Calculated properties

## In3P2Sb in Imm2
DFT-r2SCAN results
calculated band gap: 0.32 eV